According to PBEsol0, a substitutional In impurity at the La site (In_La) (site 1 of 4) in H-type La₂Si₂O₇ in P1̄, triclinic (1/8 substitution) has a computed maximum gap around the Fermi energy of 5.960 eV and a computed energy gap between occupied and unoccupied states of 5.960 eV.